Calculated properties

## (100)-oriented UCuBi₂ surface (P4/nmm), slab thickness = 4.5 Å
r²SCAN results
remark: not the ground state
density of electronic states g(E) within roughly 0.2 eV on either side of the Fermi level: 0.388 states/eV per atom
spin polarisation in the vicinity of the Fermi level: 62.38 %
maximum local spin moment: 2.748 μ_B

## GeSi₇C₇Sn (Pmm2), neutral native C interstitial (Cᵢ), pure-element reservoirs, 32-atom supercell
PET-MAD-S 1.6 (machine-learned potential) results
formation energy E_f: 2.56 eV

## Ru2PtNiAl4 (P4/mmm), Cu substituting for Ni, 1 in 4
r²SCAN results
remark: doubtful
energy of substitution: 0.65 eV

## ordered ZnCl₁.₅Br₀.₅ (Pmm2), Sb incorporated on the Zn sublattice (SbZn) (next to 2 Br and 2 Cl), 1 out of 8
r2SCAN+D3(BJ) results
net spin magnetic moment per cell: 1 μ_B
maximum local spin moment: 0.406 μ_B

## (112̄0)-oriented MgZnSSe surface (R3m), slab thickness = 4.0 Å
vdW-DF-cx results
ionization energy: 6.33 eV

## Ga4SeSTe4 (Cm)
r2SCANh results
theoretical energy gap: 2.21 eV

## Sr₂RhPd₃In₄ (C222), Hg incorporated on the In sublattice (HgIn) (site 2 of 3), 1 out of 12
HSE results
energy of substitution: 0.45 eV

## La₂CuAuIn₆ (Amm2)
PBEsol+SOC results
density of electronic states g(E) within roughly 0.4 eV on either side of the Fermi level: 0.349 states/eV per atom